Calculated properties

With r2SCAN+rVV10, we obtain for monoclinic C₆H₂NF₅ (space group Cc, #9) a mean Bader basin volume (C) of 7.7 Å³, a mean Bader basin volume (H) of 3.3 Å³, a mean Bader basin volume (N) of 16.0 Å³ and a mean Bader basin volume (F) of 14.7 Å³. Calculations on orthorhombic Ba₆MgAg₅ (space group Cmmm, #65) with r2SCAN meta-GGA yield a wavelength (dip in reflectance) of 650 nm and a reflectance (dip in reflectance) of 24 %. With r2SCAN meta-GGA, we obtain for cubic MgPt₆Cu (space group Fm-3m, #225) a states at Fermi level with spin-orbit coupling of 0.78 per eV per atom and a cohesive energy with spin-orbit coupling of 4.91 eV/atom. Calculations on rhombohedral Ra₂NCl (space group R-3m, #166) with HSE06 hybrid DFT yield a theoretical band gap of 1.67 eV.